[PBEsol+D3(BJ)] InGaAlAs3, (10-10)-cut slab, approximately 7 Å thick, indexed in the ordered unit cell, with Sb on the outermost As sites: electron affinity (EA) = 3.92 eV
[PBE+D3(BJ)] zirconium pentatelluride (space group Cmcm): formation energy from the elements = -0.47 eV atom⁻¹
[GGA-PBEsol] SnHfO4 (space group Cmmm), neutral missing O atom (next to 2 Hf and 1 Sn), 24-atom simulation cell: average outward movement of the atoms coordinating the defect site = -0.118 Å, largest atomic shift in the host crystal = 0.657 Å
[GGA-PBE] NiCuAl (space group P3m1), neutral missing Ni atom, 27 atoms per supercell, pure elements as reference: E_f = 1.43 eV